Compound & Symmetry & System & Functional & Result \\
\hline
HfPt$_2$SSe$_5$ & Cm, no. 8 & - & DFT-LDA & theoretical min. direct gap 0.844 eV \\
calcium potassium iodide (CaK$_2$I$_4$) & C2/m, no. 12 & using the CaTl$_2$I$_4$ cell parameters & DFT (PBEsol) & bulk elastic modulus 13 GPa \\